Simulation summary

[PBE] PdNiSn2 in Pmn21, #31, (100) facet, 7.7 Å thick (remark: doubtful: it includes the strain energy of another functional's geometry): E_surf = 0.96 J m⁻²
[PW91] YMn6Sn2Si2Ge2 in P6/mmm, #191: average DOS within approximately ±0.4 eV of the Fermi level = 0.561 states/eV per atom, degree of spin polarisation around EF = 1.83 %, largest on-site spin moment = 2.091 μ_B